Simulation summary

Compound & Space group & Case & Functional & Remark & Result \\
\hline
AuSbSn & F$\bar{4}$3m & - & N12 & doubtful & DOS within ~0.2 eV of E$_F$ 0.348 states/eV per atom \\
TaV$_5$ & Cmmm & cell parameters taken from TaW$_5$ & PBEsol & - & DOS within ~0.2 eV of E$_F$ 1.975 states/eV per atom; Drude plasma energy ħω_p averaged over directions 5.697 eV; ρ × λ (directional average) 5.109 10⁻¹⁶ Ω m² \\
LaScRh & P4/nmm & - & WC & - & DOS within ~0.2 eV of E$_F$ 1.205 states/eV per atom \\
Mo$_2$GaC MAX phase & - & - & MS1 & - & DOS within ~0.2 eV of E$_F$ 0.534 states/eV per atom \\